We ran r2SCAN meta-GGA on monoclinic Na5AgGe2S7 in C2/c, #15 and found that its rms vibrational amplitude of sodium along a single axis at T = 0 K is 0.079 Å, its rms vibrational amplitude of silver along a single axis at T = 0 K is 0.061 Å, its rms vibrational amplitude of germanium along a single axis at T = 0 K is 0.043 Å and its rms vibrational amplitude of sulfur along a single axis at T = 0 K is 0.059 Å.

We ran r²SCAN+rVV10 on orthorhombic Ba2NiZrS5 in Cmc21, #36 and found that its rms vibrational amplitude of barium along a single axis at T = 0 K is 0.040 Å, its rms vibrational amplitude of nickel along a single axis at T = 0 K is 0.050 Å, its rms vibrational amplitude of zirconium along a single axis at T = 0 K is 0.042 Å and its rms vibrational amplitude of sulfur along a single axis at T = 0 K is 0.054 Å.

When tetragonal LaMgSi2 in I41/amd, #141 is calculated with r2SCAN meta-GGA, the rms vibrational amplitude of lanthanum along a single axis at T = 0 K is 0.035 Å, the rms vibrational amplitude of magnesium along a single axis at T = 0 K is 0.059 Å and the rms vibrational amplitude of silicon along a single axis at T = 0 K is 0.052 Å.

We ran r²SCAN+rVV10 on orthorhombic digallium tetrachloride in Pnna, #52 and found that its rms vibrational amplitude of gallium along a single axis at T = 0 K is 0.062 Å and its rms vibrational amplitude of chlorine along a single axis at T = 0 K is 0.070 Å.

When triclinic divanadium trioxide in P-1, #2 is calculated with r²SCAN+U, the rms vibrational amplitude of vanadium along a single axis at T = 0 K is 0.038 Å and the rms vibrational amplitude of oxygen along a single axis at T = 0 K is 0.053 Å.

We ran r2SCAN meta-GGA on orthorhombic CaTe2O5 in Pbcn, #60 and found that its rms vibrational amplitude of calcium along a single axis at T = 0 K is 0.048 Å, its rms vibrational amplitude of tellurium along a single axis at T = 0 K is 0.039 Å and its rms vibrational amplitude of oxygen along a single axis at T = 0 K is 0.068 Å.

When A7 elemental phosphorus is calculated with r²SCAN+rVV10, the rms vibrational amplitude of phosphorus along a single axis at T = 0 K is 0.049 Å.

We ran r2SCAN meta-GGA on orthorhombic Ba4InTaO8 in Cmmm, #65 and found that its rms vibrational amplitude of barium along a single axis at T = 0 K is 0.037 Å, its rms vibrational amplitude of indium along a single axis at T = 0 K is 0.031 Å, its rms vibrational amplitude of tantalum along a single axis at T = 0 K is 0.027 Å and its rms vibrational amplitude of oxygen along a single axis at T = 0 K is 0.063 Å.

When orthorhombic nickel(II) molybdate in Cmcm, #63 is calculated with r²SCAN+U, the rms vibrational amplitude of nickel along a single axis at T = 0 K is 0.041 Å, the rms vibrational amplitude of molybdenum along a single axis at T = 0 K is 0.034 Å and the rms vibrational amplitude of oxygen along a single axis at T = 0 K is 0.058 Å.

When AgZr2(PO4)3 in R-3c is calculated with r2SCAN meta-GGA, the rms vibrational amplitude of silver along a single axis at T = 0 K is 0.080 Å, the rms vibrational amplitude of zirconium along a single axis at T = 0 K is 0.034 Å, the rms vibrational amplitude of phosphorus along a single axis at T = 0 K is 0.041 Å and the rms vibrational amplitude of oxygen along a single axis at T = 0 K is 0.064 Å.

When IrSiTe in P21/c is calculated with r2SCAN meta-GGA, the rms vibrational amplitude of iridium along a single axis at T = 0 K is 0.026 Å, the rms vibrational amplitude of silicon along a single axis at T = 0 K is 0.044 Å and the rms vibrational amplitude of tellurium along a single axis at T = 0 K is 0.031 Å.

When tetragonal Al2Te5 in I4/m, #87 is calculated with r²SCAN+rVV10, the rms vibrational amplitude of aluminum along a single axis at T = 0 K is 0.055 Å and the rms vibrational amplitude of tellurium along a single axis at T = 0 K is 0.042 Å.

We ran r²SCAN+U on stillwellite-(Ce) (CeSiBO5) and found that its rms vibrational amplitude of cerium along a single axis at T = 0 K is 0.032 Å, its rms vibrational amplitude of silicon along a single axis at T = 0 K is 0.040 Å, its rms vibrational amplitude of boron along a single axis at T = 0 K is 0.050 Å and its rms vibrational amplitude of oxygen along a single axis at T = 0 K is 0.055 Å.

When Sr2CrOsO6 in R-3 is calculated with r²SCAN+U, the rms vibrational amplitude of strontium along a single axis at T = 0 K is 0.040 Å, the rms vibrational amplitude of chromium along a single axis at T = 0 K is 0.035 Å, the rms vibrational amplitude of osmium along a single axis at T = 0 K is 0.024 Å and the rms vibrational amplitude of oxygen along a single axis at T = 0 K is 0.058 Å.

When monoclinic LaEr3S6 in P21/m, #11 is calculated with r2SCAN meta-GGA, the rms vibrational amplitude of lanthanum along a single axis at T = 0 K is 0.035 Å, the rms vibrational amplitude of erbium along a single axis at T = 0 K is 0.034 Å and the rms vibrational amplitude of sulfur along a single axis at T = 0 K is 0.050 Å.

When orthorhombic hafnium nitride bromide in Pmmn, #59 is calculated with r²SCAN+rVV10, the rms vibrational amplitude of hafnium along a single axis at T = 0 K is 0.029 Å, the rms vibrational amplitude of nitrogen along a single axis at T = 0 K is 0.050 Å and the rms vibrational amplitude of bromine along a single axis at T = 0 K is 0.049 Å.

When AlB2-type chromium diboride in P6/mmm, #191 is calculated with r2SCAN meta-GGA, the rms vibrational amplitude of chromium along a single axis at T = 0 K is 0.038 Å and the rms vibrational amplitude of boron along a single axis at T = 0 K is 0.052 Å.

When trigonal Sr3Se2S in P-3m1, #164 is calculated with r²SCAN+rVV10, the rms vibrational amplitude of strontium along a single axis at T = 0 K is 0.043 Å, the rms vibrational amplitude of selenium along a single axis at T = 0 K is 0.044 Å and the rms vibrational amplitude of sulfur along a single axis at T = 0 K is 0.054 Å.

When C8H8Cl2N4Zn in Ccce is calculated with r²SCAN+rVV10, the rms vibrational amplitude of zinc along a single axis at T = 0 K is 0.049 Å, the rms vibrational amplitude of carbon along a single axis at T = 0 K is 0.069 Å, the rms vibrational amplitude of nitrogen along a single axis at T = 0 K is 0.065 Å, the rms vibrational amplitude of hydrogen along a single axis at T = 0 K is 0.139 Å and the rms vibrational amplitude of chlorine along a single axis at T = 0 K is 0.066 Å.

When monoclinic Ca2YAgSe4 in P2/m, #10 is calculated with r²SCAN+rVV10, the rms vibrational amplitude of silver along a single axis at T = 0 K is 0.064 Å, the rms vibrational amplitude of calcium along a single axis at T = 0 K is 0.052 Å, the rms vibrational amplitude of yttrium along a single axis at T = 0 K is 0.041 Å and the rms vibrational amplitude of selenium along a single axis at T = 0 K is 0.044 Å.

When perovskite praseodymium scandium oxide is calculated with r2SCAN meta-GGA, the rms vibrational amplitude of praseodymium along a single axis at T = 0 K is 0.033 Å, the rms vibrational amplitude of scandium along a single axis at T = 0 K is 0.039 Å and the rms vibrational amplitude of oxygen along a single axis at T = 0 K is 0.057 Å.

We ran r2SCAN meta-GGA on Mn3Al9Si in P63/mmc and found that its rms vibrational amplitude of manganese along a single axis at T = 0 K is 0.038 Å, its rms vibrational amplitude of aluminum along a single axis at T = 0 K is 0.052 Å and its rms vibrational amplitude of silicon along a single axis at T = 0 K is 0.047 Å.

We ran r2SCAN meta-GGA on tetragonal ordered Mg0.5Cd0.5SiAs2 in I-4, #82 and found that its rms vibrational amplitude of magnesium along a single axis at T = 0 K is 0.061 Å, its rms vibrational amplitude of cadmium along a single axis at T = 0 K is 0.045 Å, its rms vibrational amplitude of silicon along a single axis at T = 0 K is 0.049 Å and its rms vibrational amplitude of arsenic along a single axis at T = 0 K is 0.042 Å.

When tetragonal SmRuAsO in P4/nmm, #129 is calculated with r2SCAN meta-GGA, the rms vibrational amplitude of samarium along a single axis at T = 0 K is 0.032 Å, the rms vibrational amplitude of ruthenium along a single axis at T = 0 K is 0.034 Å, the rms vibrational amplitude of arsenic along a single axis at T = 0 K is 0.037 Å and the rms vibrational amplitude of oxygen along a single axis at T = 0 K is 0.054 Å.

We ran r2SCAN meta-GGA on orthorhombic Ni5Si in Cmmm, #65 and found that its rms vibrational amplitude of nickel along a single axis at T = 0 K is 0.039 Å and its rms vibrational amplitude of silicon along a single axis at T = 0 K is 0.048 Å.

When RbErO2 in R-3m is calculated with r2SCAN meta-GGA, the rms vibrational amplitude of rubidium along a single axis at T = 0 K is 0.046 Å, the rms vibrational amplitude of erbium along a single axis at T = 0 K is 0.030 Å and the rms vibrational amplitude of oxygen along a single axis at T = 0 K is 0.056 Å.

When cubic Cs2PdF6 in Fm-3m, #225 is calculated with r2SCAN meta-GGA, the rms vibrational amplitude of cesium along a single axis at T = 0 K is 0.049 Å, the rms vibrational amplitude of palladium along a single axis at T = 0 K is 0.042 Å and the rms vibrational amplitude of fluorine along a single axis at T = 0 K is 0.073 Å.

We ran r2SCAN meta-GGA on α-Ga4GeO8 and found that its rms vibrational amplitude of gallium along a single axis at T = 0 K is 0.035 Å, its rms vibrational amplitude of germanium along a single axis at T = 0 K is 0.033 Å and its rms vibrational amplitude of oxygen along a single axis at T = 0 K is 0.052 Å.

We ran r²SCAN+U on MgMn2GaO6 in P1 and found that its rms vibrational amplitude of magnesium along a single axis at T = 0 K is 0.049 Å, its rms vibrational amplitude of manganese along a single axis at T = 0 K is 0.035 Å, its rms vibrational amplitude of gallium along a single axis at T = 0 K is 0.036 Å and its rms vibrational amplitude of oxygen along a single axis at T = 0 K is 0.052 Å.

When trigonal ZnNiMnF6 in P-31c, #163 is calculated with r²SCAN+U, the rms vibrational amplitude of zinc along a single axis at T = 0 K is 0.043 Å, the rms vibrational amplitude of nickel along a single axis at T = 0 K is 0.041 Å, the rms vibrational amplitude of manganese along a single axis at T = 0 K is 0.044 Å and the rms vibrational amplitude of fluorine along a single axis at T = 0 K is 0.062 Å.

When tetragonal PrBi2O4Cl in P4/mmm, #123 is calculated with r2SCAN meta-GGA, the rms vibrational amplitude of praseodymium along a single axis at T = 0 K is 0.032 Å, the rms vibrational amplitude of bismuth along a single axis at T = 0 K is 0.031 Å, the rms vibrational amplitude of oxygen along a single axis at T = 0 K is 0.057 Å and the rms vibrational amplitude of chlorine along a single axis at T = 0 K is 0.068 Å.

When hexagonal SnTa3S6 in P63/mcm, #193 is calculated with r2SCAN meta-GGA, the rms vibrational amplitude of tin along a single axis at T = 0 K is 0.046 Å, the rms vibrational amplitude of tantalum along a single axis at T = 0 K is 0.029 Å and the rms vibrational amplitude of sulfur along a single axis at T = 0 K is 0.045 Å.